According to r2SCAN+rVV10, a surface Mo atom (bonded to 10 Mo, and to Si of the adsorbate; 0.1 Å below the adsorbate-free surface's top heavy atom) beside the adsorbed product of the step SiCl4 → SiCl3* + Cl* on bare (110)-oriented molybdenum surface (at a coverage of 0.89/nm²) (remark: the product may have lower forms) has a shortest Mo–Mo bond length of 2.65 angstrom, an upper end of the Mo–Mo bond-length range of 3.20 angstrom and a molybdenum–silicon bond distance to the adsorbate of 2.39 angstrom.